Mg2VO3 (P-3m1), temperature: 300, mass of: V, mass: 58.7 by Boltzmann equation in r²SCAN, with V's mass set to 58.7 (remark: without scattering by spins) → phonon thermal conductivity along the b axis at T = 300 K from r²SCAN Boltzmann transport calculations with the mass of one atomic species modified 27.55 W m-1 K-1, c-axis lattice thermal conductivity at 300 K from the Boltzmann transport equation in r2SCAN with the atomic mass of one element altered 22.37 W m-1 K-1
MgCo$_{2}$O$_{4}$ (#91), temperature: 300, mass of: Co, mass: 27.0 by Boltzmann equation in r²SCAN, with Co's mass set to 27 (remark: without scattering by spins) → phonon thermal conductivity along the b axis at T = 300 K from r²SCAN Boltzmann transport calculations with the mass of one atomic species modified 33.49 W m-1 K-1, c-axis lattice thermal conductivity at 300 K from the Boltzmann transport equation in r2SCAN with the atomic mass of one element altered 35.46 W m-1 K-1
Ru2ZrSn (Fm-3m), temperature: 300, mass of: Zr, mass: 47.9 by Boltzmann equation in r²SCAN+rVV10, with Zr's mass set to 47.9 (remark: without scattering by electrons) → phonon thermal conductivity along the b axis at T = 300 K from r²SCAN Boltzmann transport calculations with the mass of one atomic species modified 22.64 W m-1 K-1, c-axis lattice thermal conductivity at 300 K from the Boltzmann transport equation in r2SCAN with the atomic mass of one element altered 22.64 W m-1 K-1
MnGe$_{3}$O$_{8}$ (#65), temperature: 300, mass of: Mn, mass: 47.9 by Boltzmann equation in r²SCAN, with Mn's mass set to 47.9 (remark: without scattering by spins) → phonon thermal conductivity along the b axis at T = 300 K from r²SCAN Boltzmann transport calculations with the mass of one atomic species modified 31.70 W m-1 K-1, c-axis lattice thermal conductivity at 300 K from the Boltzmann transport equation in r2SCAN with the atomic mass of one element altered 49.27 W m-1 K-1
Zn$_{2}$MnO$_{3}$ (#36), temperature: 300, mass of: Mn, mass: 65.4 by Boltzmann equation in r²SCAN, with Mn's mass set to 65.4 (remark: without scattering by spins) → phonon thermal conductivity along the b axis at T = 300 K from r²SCAN Boltzmann transport calculations with the mass of one atomic species modified 15.59 W m-1 K-1, c-axis lattice thermal conductivity at 300 K from the Boltzmann transport equation in r2SCAN with the atomic mass of one element altered 20.56 W m-1 K-1
AlMo(BO$_{3}$)$_{2}$ (#148), temperature: 300, mass of: Al, mass: 96.0 by Boltzmann equation in r²SCAN, with Al's mass set to 96 (remark: without scattering by spins) → phonon thermal conductivity along the b axis at T = 300 K from r²SCAN Boltzmann transport calculations with the mass of one atomic species modified 28.44 W m-1 K-1, c-axis lattice thermal conductivity at 300 K from the Boltzmann transport equation in r2SCAN with the atomic mass of one element altered 23.03 W m-1 K-1